1. Ga5 W2, (100)-oriented film, with a thickness of about 14 Å: PBEsol DOS within ~0.2 eV of EF 0.540 states/eV per atom
2. orthorhombic Al1 Cu1 Se2 in Amm2: PBE DOS within ~0.2 eV of EF 0.198 states/eV per atom, average vF 8.410 10⁵ m/s
3. B19 TiAu in Pmma, (110) face, 7.3 Å slab: RPBE DOS within ~0.2 eV of EF 1.018 states/eV per atom, spin polarisation near the Fermi level 28.99 %, highest spin moment of any atom 0.690 Bohr magnetons
4. FeB-type TiSi in Pnma, (001) face, 4.9 Å slab: PBE DOS within ~0.2 eV of EF 1.238 states/eV per atom
5. orthorhombic Si2 Ta1 Ti1 in Cmmm, (100) face, 5.4 Å slab: PBE (remark: doubtful) DOS within ~0.2 eV of EF 0.892 states/eV per atom
6. orthorhombic Ge2 Ni1 Pd1 in Pmn2₁, (100) face, 3.5 Å slab: PBEsol DOS within ~0.2 eV of EF 0.590 states/eV per atom
7. MnP-type CrP in Pnma, (100) surface, 7.9 Å film: PBE (remark: doubtful) DOS within ~0.2 eV of EF 0.987 states/eV per atom
8. rhombohedral C1 Mo3 P2 in R32, (101̄0) face, 9.4 Å slab: PBEsol DOS within ~0.2 eV of EF 0.533 states/eV per atom
9. orthorhombic Co1 Mn1 Si1 in Pnma, (100) face, 5.6 Å slab: PBEsol DOS within ~0.2 eV of EF 0.615 states/eV per atom, spin polarisation near the Fermi level -19.86 %, highest spin moment of any atom 3.212 Bohr magnetons
10. tetragonal Ge1 Mo1 Si1 in I4mm, (110) face, 7.0 Å slab: PBE DOS within ~0.2 eV of EF 0.742 states/eV per atom
11. dhcp Co, (0001) face, 13.9 Å slab: PBEsol DOS within ~0.2 eV of EF 0.971 states/eV per atom, spin polarisation near the Fermi level -67.95 %, highest spin moment of any atom 1.786 Bohr magnetons
12. PtCu2 in P-3m1, (11-20) surface, 6.7 Å film: PBEsol DOS within ~0.2 eV of EF 0.639 states/eV per atom